DFT results

cubic SiP2O7 (space group No. 205) / r2SCANh (remark: the highest polar mode's) / TO(Γ) frequency: 1238 cm-1